Computed values

At the PET-OMAD-S (machine-learned potential) level, ordered Mg0.5Zn0.5O [#65] ((001) in-plane biaxial strain of +0.8%) (remark: without LO-TO splitting) shows a top optical phonon of 575 cm⁻¹. According to CHGNet 0.3.0 (machine-learned potential), SrMnOTe [#63] (remark: doubtful: it relaxed to a cell whose proportions differ from the given one's by over 8%; without LO-TO splitting) has a top optical phonon of 423 cm⁻¹.